{"formula": "pyrophanite (manganese metatitanate)", "sg": "R-3", "xc": "r²SCAN+U", "frequency of the lowest Γ-point optical mode [cm-1]": 164}
{"formula": "NpNbO4", "sg": "C2/c", "xc": "r2SCAN", "frequency of the lowest Γ-point optical mode [cm-1]": 94}
{"formula": "Ni5B2", "sg": "C2/c", "xc": "r2SCAN", "frequency of the lowest Γ-point optical mode [cm-1]": 105, "highest zone-centre vibrational wavenumber excluding the longitudinal-optical (LO) shift [cm-1]": 652}
{"formula": "MnFeGa", "sg": "P6_3/mmc", "xc": "r2SCAN", "frequency of the lowest Γ-point optical mode [cm-1]": 106, "highest zone-centre vibrational wavenumber excluding the longitudinal-optical (LO) shift [cm-1]": 315}
{"formula": "AlB2-type yttrium diboride", "xc": "r2SCAN", "frequency of the lowest Γ-point optical mode [cm-1]": 351, "highest zone-centre vibrational wavenumber excluding the longitudinal-optical (LO) shift [cm-1]": 601}
{"formula": "iseite (Mn2Mo3O8)", "xc": "r2SCAN", "frequency of the lowest Γ-point optical mode [cm-1]": 60}
{"formula": "hübnerite (manganese tungsten oxide)", "xc": "r²SCAN+U", "frequency of the lowest Γ-point optical mode [cm-1]": 90}
{"formula": "Ti5P3", "sg": "Pnma", "xc": "r2SCAN", "frequency of the lowest Γ-point optical mode [cm-1]": 93, "highest zone-centre vibrational wavenumber excluding the longitudinal-optical (LO) shift [cm-1]": 453}
{"formula": "Cr6Ni16Si7", "sg": "Fm-3m", "xc": "r2SCAN", "frequency of the lowest Γ-point optical mode [cm-1]": 121, "highest zone-centre vibrational wavenumber excluding the longitudinal-optical (LO) shift [cm-1]": 481}
{"formula": "Dy3CoO6", "sg": "Cmc2_1", "xc": "r2SCAN", "frequency of the lowest Γ-point optical mode [cm-1]": 75}
{"formula": "Rh3BSb", "sg": "P63/mmc", "xc": "r2SCAN", "frequency of the lowest Γ-point optical mode [cm-1]": -42, "highest zone-centre vibrational wavenumber excluding the longitudinal-optical (LO) shift [cm-1]": 640}
{"formula": "Zn3Te2Se", "sg": "Cc", "xc": "r²SCAN+rVV10", "frequency of the lowest Γ-point optical mode [cm-1]": 46, "max. Gamma-point phonon frequency (incl. LO/TO splitting) [cm-1]": 229}